* bare Ru(0001) versus amorphous SiO2 with 4.1 OH per nm², initial uptake of tricarbonyl(trimethylenemethane)ruthenium after the inhibitor N,N-dimethylaniline (100 Pa; a layer with a one-molecule gap in each cell wherever it stays), precursor at 10 Pa: transition-state theory on r2SCAN+rVV10 (no better than guessing on published processes) (remark: this method missed its lab check on sticking probabilities; first steps on ideal surfaces, not a film's selectivity; one patch of a glass that a learned potential made; the limits are for a further step that takes 1 s or no time; the reference surface relaxed to a lower form; the slab has a lower form; this approach missed its lab check on selectivity; uptake on Ru(0001) may be too high) lower limit of the common logarithm of the Ru(0001)-to-SiO$_{2}$ uptake-rate ratio at 250 °C 7.3, lower limit of the common logarithm of the Ru(0001)-to-SiO$_{2}$ uptake-rate ratio at 350 °C 7.0, upper limit of log10 of the uptake rate on Ru(0001) over that on SiO$_{2}$ at 250 °C 8.8, upper limit of log10 of the uptake rate on Ru(0001) over that on SiO$_{2}$ at 350 °C 10.3